[DFT-PBEsol] interstitial H atom at the Σ5 (310)[001] symmetric tilt boundary of fluorite-structured NiSi₂, solute coverage of one atom per 0.92 nm² (remark: not checked against measurements; the fracture surfaces are metastable; the cut leaves faces that lie above the crystal's plain ones): Rice-Wang change in work of separation per solute atom, solute left in its as-cleaved position (negative if embrittling) = -0.73 eV
[RPBE] Zr at the coincidence interface of Ru(0001) with β-Si3N4(0001), one solute atom per 1.58 nm², matched at 25:3 surface cells, rotated by 30°, Si3N4 strained by 2.6% and 2.6% (remark: the same calculation in r2SCAN missed its lab check; an idealized interface, with no sites tried inside the Si3N4; the fracture surfaces are metastable; includes a transfer of charge that parted faces wouldn't have): Rice-Wang ΔW_sep per solute, solute retained on the cleaved Si₃N₄ surface (< 0 embrittling) = 0.17 eV
[RPBE] Ru substituting for Al at the coincidence interface of NiAl(110) with O-terminated α-quartz SiO2(0001), one solute atom per 1.74 nm², matched at 15:8 surface cells, rotated by 30°, SiO2 strained by 2.9% and 0.8% (remark: the same calculation in r2SCAN missed its lab check; an idealized interface, with no sites tried inside the SiO2; the partner has distorted; the conductor would break within itself first; the fracture surfaces are metastable; the bare oxygen-rich face may have a lower form): Rice-Wang ΔW_sep per solute, solute retained on the cleaved NiAl surface (< 0 embrittling) = -0.90 eV
[DFT-PBEsol] N at the coincidence boundary between Cu (001) and TiN (001), 1 solute per 0.83 nm², 13:9 surface unit cell match, twist angle 33.7°, TiN strain 1.5% and 1.5% (remark: the same calculation in r2SCAN missed its lab check; an idealized interface, with no sites tried inside the TiN): Rice-Wang change in work of separation per solute atom, solute on the Cu fracture surface (negative if embrittling) = -0.89 eV
[DFT-r2SCAN] Cu substituting for Ti at the Σ13 (510)[001] symmetric tilt grain boundary in rock-salt TiN, one solute atom per 0.91 nm² (remark: not checked against measurements): Rice-Wang change in work of separation per solute atom, solute at its most stable site on either fracture surface (negative if embrittling) = -0.58 eV, change in the Griffith work of interfacial separation due to the solute (most stable site on either fracture surface) = -0.10 J m-2, free surface segregation energy E_seg (bulk TiN substitutional reference, solute in its lowest-energy site on either fracture surface, exothermic negative) = -1.36 eV
[RPBE] Zr-doped Al Σ5 (310)[001] symmetric tilt grain boundary (fcc), solute coverage of one atom per 1.01 nm² (remark: only its sign in r2SCAN was checked against measurements; may depend on the cell's size): Rice-Wang change in work of separation per solute atom, solute at its most stable site on either fracture surface (negative if embrittling) = 0.65 eV
[DFT-PBEsol] N at the Σ19 (116)[1-10] symmetric tilt grain boundary in bcc W, one solute atom per 0.62 nm² (remark: only its sign in r2SCAN was checked against measurements): Rice-Wang change in work of separation per solute atom, solute at its most stable site on either fracture surface (negative if embrittling) = -1.07 eV
[DFT-r2SCAN] Al substituting for Ti at the coincidence interface of C54 TiSi2(001) with bcc Ta(110), one solute atom per 1.18 nm², matched at 6:15 surface cells, rotated by 10.7°, Ta strained by 1.6% and 0.2%, with a the shortest axis and c the longest (remark: this method missed its lab check; an idealized interface, with no sites tried inside the Ta; the conductor would break within itself first): Rice-Wang change in work of separation per solute atom, solute on the Ta fracture surface (negative if embrittling) = -0.14 eV, W_sep(segregated) − W_sep(clean), solute on the Ta free surface = -0.02 J m-2
[RPBE] platinum at the coincidence-lattice interface of rhodium (111) with the aluminum-terminated (0001) face of α-phase Al₂O₃, 1 solute per 0.75 nm², 3:1 surface unit cell match, twist angle 30°, Al₂O₃ strain -2.2% and -2.2% (remark: the same calculation in r2SCAN missed its lab check; an idealized interface, with no sites tried inside the Al2O3; the cell's two interfaces act on each other across the thin layer): Rice-Wang change in work of separation per solute atom, solute on the Rh fracture surface (negative if embrittling) = -0.31 eV